DFT results

[DFT-r2SCAN] monoclinic As7K2Na (Cc, No. 9): energy of formation = -0.40 eV per atom
[DFT-r2SCAN] orthorhombic F5HfTl (Cmcm, No. 63): density = 8.28 g/cm³, energy above competing phases = 114 meV/atom, cohesive energy = 5.24 eV/atom